Simulation summary

[DFT-r2SCAN] Zr2VAg (P4/mmm): electrons per atom (filled shells, Zr 4d) = 3.2, band centre from the Fermi level (filled shells, Zr 4d) = -1.68 eV, electrons per atom (filled shells, V 3d) = 3.8, band centre from the Fermi level (filled shells, V 3d) = -1.49 eV, electrons per atom (filled shells, Ag 4d) = 9.7, band centre from the Fermi level (filled shells, Ag 4d) = -5.40 eV
[DFT-r2SCAN] monoclinic Y3Ag2Si4 (#12): interband ε2 (0.5 eV) = 40, interband ε2 (0.75 eV) = 30, interband ε2 (1 eV) = 30, interband ε2 (1.25 eV) = 22, interband ε2 (1.5 eV) = 19, interband ε2 (2 eV) = 17
[DFT-r2SCAN] trigonal BiMgTeO6 (#163): elastic constant (C11) = 249 GPa, elastic constant (C12) = 94.3 GPa, elastic constant (C13) = 95.5 GPa, elastic constant (C33) = 192 GPa, elastic constant (C44) = 94.7 GPa, elastic constant (C15) = 14.6 GPa
[r²SCAN+U] rhombohedral Cs2KVF6 (#166): net magnetic moment = 0.20 μB per atom
[r²SCAN+rVV10] triclinic YVSe2S2 (#2): hole mass (at 12° from b) = 0.55 m_e, hole mass (at 7° from [101]) = 2.4 m_e, hole mass (at 17° from [10−1]) = 4.5 m_e
[r²SCAN+rVV10] tetragonal BaSr2GeO (#123): quadrupole coupling size (Sr) = 66.9 MHz, highest NQR line (Sr) = 11.2 MHz, field gradient Vzz (Ge) = 4.55 ×10²¹ V/m², field gradient's asymmetry (Ge) = 0.00, quadrupole coupling size (Ge) = 21.6 MHz, highest NQR line (Ge) = 3.59 MHz
[DFT-r2SCAN] trigonal Ti3NbIn2C2 (#156): permittivity at 633 nm (ε1) = 7.2, permittivity at 633 nm (ε2) = 20
[DFT-r2SCAN] TbB4 (P4/mbm): colour CIELAB (L*) = 65, colour CIELAB (a*) = 7, colour CIELAB (b*) = 2, colour CIELAB (C*) = 8